Ta solute at the (11-21)[1-100] symmetrical tilt grain boundary in hcp Ru, one segregated atom for every 0.84 nm² of boundary by PBEsol (remark: the same calculation in r2SCAN missed its lab check) → segregation energy from a substitutional site in bulk Ru (negative if bound) (most stable site) -0.34 eV